First-principles data

Ru11Rh (Amm2) (under biaxial strain of +2.4% in the (010) plane) was studied in LDA, where its D(E) averaged from about 0.4 eV below to about 0.4 eV above E_F equals 0.895 states/eV per atom. Sr3NbTi2O9 (P4/mmm) was studied in LAK (remark: doubtful), where its D(E) averaged from about 0.4 eV below to about 0.4 eV above E_F equals 0.187 states/eV per atom. Ta2NbN3 (Imm2) (under biaxial strain of -1.2% in the (001) plane) was studied in PBEsol, where its D(E) averaged from about 0.4 eV below to about 0.4 eV above E_F equals 0.114 states/eV per atom, its strain-induced change in total energy equals 6.862 meV/atom and its average in-plane stress (tensile positive) equals -8.040 GPa. violarite (FeNi2S4) (under biaxial strain of -0.75% in the (111) plane) was studied in PBEsol, where its D(E) averaged from about 0.4 eV below to about 0.4 eV above E_F equals 0.537 states/eV per atom, its strain-induced change in total energy equals 1.075 meV/atom and its average in-plane stress (tensile positive) equals -1.486 GPa. NbW3S3Se5 (Pm) (+1.2% biaxial strain in the (001) plane) was studied in GFN1-xTB (tight binding), where its D(E) averaged from about 0.4 eV below to about 0.4 eV above E_F equals 0.294 states/eV per atom, its strain-induced change in total energy equals 3.026 meV/atom and its average in-plane stress (tensile positive) equals 2.161 GPa. Within GFN1-xTB (tight binding), ordered Sn0.5Si0.5Ge4C (Cm) (under biaxial strain of +1.6% in the (010) plane) is found to have a D(E) averaged from about 0.4 eV below to about 0.4 eV above E_F of 0.365 states/eV per atom, a strain-induced change in total energy of 3.904 meV/atom and an average in-plane stress (tensile positive) of 1.622 GPa. Within r2SCAN, Zr2CN (R-3m) is found to have a D(E) averaged from about 0.4 eV below to about 0.4 eV above E_F of 0.237 states/eV per atom. CrMoN2 (P-3m1) (ordered P-3m1 structure with 25% unlike-atom pairs) was studied in PBEsol (remark: doubtful: the cells may differ in a second way, such as a distortion that only some of them made, so their differences needn't come from the stated change), where its D(E) averaged from about 0.4 eV below to about 0.4 eV above E_F equals 0.648 states/eV per atom and its ΔE relative to the Cm configuration equals -10.98 meV/atom.